DFT results

Task: estimate the r2SCAN on r2SCAN+rVV10 geometries result for a Ti atom (in C9H21O3Ti; bonded to 3 O, and to 2 O of the surface) of the adsorbed product of the step Ti(OiPr)4 → Ti(OiPr)3* + OiPr* on bare anatase-phase TiO$_2$ (101) substrate (coverage 0.86 per nm²) (remark: the product may have lower forms).
Answer: ground-state q$_{Bader}$(Ti) 2.26 e, q$_{Bader}$(Ti) with the core hole (hole charge included) 2.04 e and Bader electrons gained by the adsorbate upon core-hole creation (overestimates the charge transfer) 0.48

Q: What does r²SCAN give for a Ti atom (bonded to 5 N at 2.06 to 2.12 Å; 2.2 Å from the defect's centre; 2.1 Å into the electrode from the electrode's outer plane) at an N vacancy (4.2 Å into the electrode from the electrode's outer plane) in a stack of TiN(001)/m-HfO$_2$(010)/TiN(001) stack (remark: one small model of the interface; the stack has a lower, rebuilt form)?
A: The q$_{Bader}$(Ti) in the ground state is 1.56 e.